{"formula": "Ca2Mg3Y", "sg": "P4/mmm", "case": "(110) facet, thickness t = 10.8 Å", "xc": "HSE06", "electron work function [eV]": 3.3}
{"formula": "MgCo2B2", "sg": "I4/mmm", "case": "(100) facet, thickness t = 5.1 Å", "xc": "AM05", "electron work function [eV]": 4.2}